Formula	System	Method	Remark	Result
the gas-phase reaction Co(iPrCp)2 → Co(iPrCp) + iPrCp	-	r²SCAN-D4//PBE0-D3(BJ)	not checked against measurements; a ground state's spin is unsure	ΔH_diss(298 K) of the bond 392.6 kJ mol⁻¹
Si(100)-(2×1):OH,H (one pair per dimer, OH confined to one side of the dimer row)	reaction O-[C3H9Si]* + Ru(EtCp)2 → O-Ru(EtCp)* + [C3H9Si]EtCp (Ru(EtCp)2 = bis(ethylcyclopentadienyl)ruthenium) at a full inhibitor layer of (dimethylamino)trimethylsilane (bound by SiMe3(NMe2) + H* → SiC3H9* + C2H7N; 3.4 per nm²), less one molecule per cell,, 1.18 nm² cell, gas at 10 Pa	transition-state theory on rev-vdW-DF2//r²SCAN+rVV10	not checked against measurements; from a constrained structure, not a true saddle; the final products' energy is unknown; with estimated vibrations	log10 of the net rate per site in s⁻¹ at 150 °C, ignoring competing reactions -51.7; log10 of the net rate per site in s⁻¹ at 250 °C, ignoring competing reactions -42.4; log10 of the net rate per site in s⁻¹ at 350 °C, ignoring competing reactions -36.1
reaction Mo(CH2CHCH2)Cp(CO)* → Mo(CH2CHCH2)(CO)* + (Cp)* on Mo(321)	-	r²SCAN+rVV10//rev-vdW-DF2	this method puts whole depositions too far uphill	reaction energy relative to isolated adsorbed species, without coadsorbate interactions -0.79 eV
free-standing fluorite-type CeO2 (Fm-3m) nanosheet with (100) faces and 2 cation layers	bare	HSE06 on r²SCAN+rVV10 geometries	not checked against measurements; it may have no barrier to the lower form; only metastable	E_surf (mean of both faces) 1.69 J/m2; energy relative to the bulk cubic (fluorite, Fm-3m) phase 1557.0 meV per cation; vacuum-level difference ΔE_vac between the two sides (absolute value) 0.05 eV
6-atom iridium cluster on the α-cristobalite SiO2(101) surface functionalized with 4.9 Si-CH3 groups/nm²	-	r²SCAN+rVV10	this method missed its lab check; reactions weren't searched for, so a lower one may exist	ΔE (surface-bond-breaking vs lowest-energy intact configuration) -1.31 eV
hydroxylated monoclinic ZrO2 (-111) facet with 4.5 μ-OH groups per nm²	C atom (in C6H13S; bonded to 3 H and C) of reacted HexSH (split into C6H13S (on Zr) and H (on O)), coverage 0.75 per nm²	r²SCAN+rVV10	other products may be lower	bonded C–H distance 1.09 angstrom; r(C-C) 1.52 angstrom; vertical offset Δz from the highest non-H atom of the pre-adsorption surface 2.6 angstrom
C vacancy (V_C) near the interface of SiO2 with the polar basal faces of 4H-SiC	0.6 Å into the 4H-SiC from interface 2, the C face, (000-1), of 4H-SiC against SiO2, at a site bonded to 4 Si	DFT (r2SCAN)	one site in one model; the same calculation in HSE06 missed its lab check	effective correlation energy U_eff at charge state -1 0.31 eV
CCHCHCHC* + O* → CCHCHCC* + OH* step on the (211) surface of Ir	-	harmonic transition-state theory on RPBE//rev-vdW-DF2	-	200 °C forward rate constant per site at unit coverages, log10(k/s⁻¹) -3.4; 300 °C forward rate constant per site at unit coverages, log10(k/s⁻¹) -0.3; 400 °C forward rate constant per site at unit coverages, log10(k/s⁻¹) 1.9; common logarithm of the rate constant of the back reaction in s⁻¹ per site, at 300 °C and unit coverages 0.9